Compound & Symmetry & Method & Mean atomic volume [Å^3/atom] \\
\hline
SrCaCu2Ga2 & P-3m1 & WC & 21.3 \\
In$_2$Ga$_3$BP$_6$ & Pmm2 & PET-MAD-S 1.6 (machine-learned potential) & 20.3 \\